* Ti solute atom at the Σ3 (112) symmetric tilt grain boundary about [1-10] in fcc Rh, one impurity atom per 0.71 nm²: r2SCAN (remark: not checked against measurements) free-surface segregation energy from a substitutional site in bulk Rh (negative if bound) (solute at its most stable site on either fracture surface) -0.30 eV